Computed values

formula, symmetry, system, method, remark, result
Na2AgTlF6, R3, "-3% biaxial strain in the (11-20) plane, other dimensions held", LDA, doubtful, hole effective mass (harmonic mean over directions) 7.779 mₑ
alpha-PbO2-type GeO2, Pbcn, -, r²SCAN, doubtful, hole effective mass (harmonic mean over directions) 0.899 mₑ
Pb2SSe, -, "2D slab, biaxial strain ε∥ = +1.6%", LDA, doubtful, hole effective mass (harmonic mean over directions) 0.178 mₑ; strain energy per atom 5.343 meV/atom; mean in-plane 2D stress (positive = tensile) 1.147 N/m
Be2CdHgMg4Se8, Pm, -, PBEsol, -, hole effective mass (harmonic mean over directions) 0.347 mₑ
Ca2I2MgO2, C2/m, -, PBEsol+D3(BJ), -, hole effective mass (harmonic mean over directions) 0.702 mₑ
CaO2, Pa-3, -, TM, -, hole effective mass (harmonic mean over directions) 1.984 mₑ
C3H12AlN, R3m, under 1 GPa, optB88-vdW, doubtful, hole effective mass (harmonic mean over directions) 3.505 mₑ
HgAlBr4, P-1, -, rev-vdW-DF2, -, hole effective mass (harmonic mean over directions) 1.116 mₑ
Hf2SSe5, Pm, -, GAM, -, hole effective mass (harmonic mean over directions) 0.417 mₑ
C6H4BCl3N2Te, C2/m, -, r²SCAN+D3(BJ)+SOC, doubtful, hole effective mass (harmonic mean over directions) 1.619 mₑ
chalcopyrite CdSnP2, I-42d, -, rSCAN, -, hole effective mass (harmonic mean over directions) 0.154 mₑ
Cu2Lu2PbS6Sr, Amm2, uniaxial [100] strain of +1.5%, r²SCAN+SOC, -, hole effective mass (harmonic mean over directions) 1.249 mₑ
In2N5Sc3, Immm, -, PBEsol, -, hole effective mass (harmonic mean over directions) 0.530 mₑ
BeCd2SeTe2, Imm2, keeping the BeZn2SeTe2 lattice, mBJ, doubtful, hole effective mass (harmonic mean over directions) 0.366 mₑ
MgLi2SnSe4, I-4, -, PBEsol, -, hole effective mass (harmonic mean over directions) 0.508 mₑ
LiRhSbSc, F-43m, -, PBEsol, -, hole effective mass (harmonic mean over directions) 0.376 mₑ; Hill-averaged shear modulus GH 61.98 GPa; isotropic Young's modulus in the Voigt–Reuss–Hill (VRH) scheme 158.4 GPa; C11 169.8 GPa; C12 93.61 GPa
Pd2S6Sn, C2/m, keeping the Pd2GeS6 lattice, rev-vdW-DF2, -, hole effective mass (harmonic mean over directions) 0.764 mₑ; median optical excitation energy 2.228 eV
Al4SnGeTe2, I-4, +1.2% uniaxial strain along [110], r²SCAN, -, hole effective mass (harmonic mean over directions) 0.225 mₑ; strain energy per atom 0.958 meV/atom; σ_uniaxial (tensile > 0) 0.919 GPa
S, Pnnm, "+3% biaxial strain parallel to (001), zero out-of-plane strain", r²SCAN+D3(BJ), -, hole effective mass (harmonic mean over directions) 1.300 mₑ; strain energy per atom 2.825 meV/atom; direction-averaged in-plane stress σip (positive for tension) 0.637 GPa
Br2Cl4HfNa2, C2/m, -, HSE06, doubtful, hole effective mass (harmonic mean over directions) 6.465 mₑ
PtS2, P63mc, -, SCAN, -, hole effective mass (harmonic mean over directions) 1.666 mₑ
alpha-AlH3, -, under 15 GPa, LDA, -, hole effective mass (harmonic mean over directions) 0.601 mₑ
AgAlGa4Se8, P-42m, keeping the AgIn4AlSe8 lattice, HSE06, doubtful, hole effective mass (harmonic mean over directions) 1.279 mₑ
MgPb2Se3, Immm, "biaxial ε∥ = +2%, (001) plane", r²SCAN, -, hole effective mass (harmonic mean over directions) 0.226 mₑ; strain energy per atom 6.419 meV/atom; direction-averaged in-plane stress σip (positive for tension) 1.914 GPa